TiO<sub>2</sub>-II (Pbcn), (001) surface plane, 9.8 Å thick film by DFT (PBEsol) → specific surface energy 1.17 J/m2 [measured: TiO2 (rutile, P42/mnm): mean surface energy 2.2 J/m² (surface enthalpy)]
Ga<sub>3</sub>Al<sub>4</sub>PAs<sub>6</sub> (Cm), neutral As<sub>Al</sub> defect (site 1 of 4), periodic cell with 42 atoms by DFT (PBEsol) (remark: doubtful) → net μ<sub>spin</sub> per cell 0.102 μ_B, highest spin magnetic moment among all atomic sites 0.010 μ_B
ordered MoS<sub>1.75</sub>Se<sub>0.25</sub> (P3m1), Re<sub>Mo</sub> defect (site 3 of 4), site fraction 1/16 by PET-OMat-S+D3(BJ) (machine-learned potential) → substitution energy 1.12 eV
FePtNi<sub>2</sub> (Pmmm), (110) surface plane, 8.4 Å thick film by DFT (PBEsol) → mean nearest-neighbour distance 2.478 Å, film thickness t from the outermost nuclear positions 6.354 Å, shortest interatomic contact 2.442 Å
corundum-type In<sub>2</sub>O<sub>3</sub>, (0001) surface plane, 4.9 Å thick film by TPSS → ionization potential 5.44 eV [measured: In2O3 (Ia-3): ionisation energy 8.15 eV]
LiMgOs<sub>2</sub>O<sub>6</sub> (R32) by MACE-MPA-0 (machine-learned potential) → polycrystalline shear modulus in the Voigt-Reuss-Hill approximation 54.63 GPa, Young's modulus (Voigt–Reuss–Hill average) 148.0 GPa, largest normal-mode wavenumber at the simulation cell's Brillouin-zone center 640.9 cm-1, Poisson's ratio ν<sub>H</sub> in the Hill approximation 0.354, longitudinal wave velocity of the polycrystalline aggregate 5.464 km/s, v<sub>t</sub> (polycrystal) 2.594 km/s
ordered Sn<sub>0.5</sub>Ge<sub>0.5</sub> (C2/m) by DFT (PBEsol) → lattice parameter a 10.58 Å, cell parameter along the b axis 5.336 Å, c lattice constant 6.419 Å, density 7.019 g cm⁻³, mean nearest-neighbour distance 2.748 Å, interaxial angle β in the conventional cell 90.93 deg
Hf2CN (C2/m), neutral Hf vacancy (site 1 of 3), 24-atom cell by DFT (PBE) → electronic density of states near the Fermi level (within about 0.4 eV) 0.295 states/eV per atom
B1 MgS, (001) surface plane, 10.4 Å thick film by DFT (PBEsol) → mean nearest-neighbour distance 2.547 Å, film thickness t from the outermost nuclear positions 7.933 Å, shortest interatomic contact 2.499 Å
BiSbGa2Te6 (Pm) by SevenNet-0+D3(BJ) (machine-learned potential) → enthalpy of formation -0.22 eV/atom
Ag<sub>2</sub>S (Cmcm) by DFT (PBE) → enthalpy of formation -0.07 eV/atom [measured: Ag2S (P21/c): formation enthalpy -32.6 kJ/mol]
YHg (Pm-3m), (110) surface, 13.0 Å film by DFT (r2SCAN) → electronic density of states near the Fermi level (within about 0.2 eV) 0.763 states/eV per atom
pyrite CuS<sub>2</sub>, (001) surface plane, 8.7 Å thick film by r2SCAN+D4 → electronic density of states near the Fermi level (within about 0.2 eV) 0.594 states/eV per atom
Ti<sub>6</sub>GaAlC<sub>2</sub> (P4/mmm), Mg<sub>Ti</sub> defect (site 3 of 3), x_Mg = 16.7% by DFT (PBE) → electronic density of states near the Fermi level (within about 0.4 eV) 0.676 states/eV per atom
ordered Ga<sub>1.5</sub>In<sub>0.5</sub>O<sub>3</sub> (P1) by GFN1-xTB (tight binding) → V/N 12.5 Å3/atom
AlN (F-43m), (110) surface plane, 6.2 Å thick film by MS2 → ionization potential 5.78 eV [measured: AlN (P63mc): ionisation energy 9.5 eV (air-exposed epitaxial film, unchanged after sputter and anneal, synchrotron ARUPS)]